Computed values

When a (110)-oriented surface of VW₂Cr₃ in P4/mmm, no. 123 (slab thickness = 8.4 Å) is calculated with PBEsol, the work function is 4.88 eV.
We ran r2SCAN on Sr-site Mg (Mg_Sr) in tetragonal SrTiO₃ in I4/mcm, no. 140 (substitution level 1/8) and found that its lattice constant a is 5.480 Å, its lattice constant c is 7.800 Å, its mean distance from the doped site to its 12 nearest neighbours is 2.705 Å and its change in volume per atom is -1.708 %.